Computed values

We ran r2SCAN+D3(BJ) on the (101) surface plane of Hg2SiS4 (#121) (slab thickness = 15.1 Å) (remark: doubtful: it includes the strain energy of another functional's geometry) and found that its surface formation energy is 0.25 J m⁻².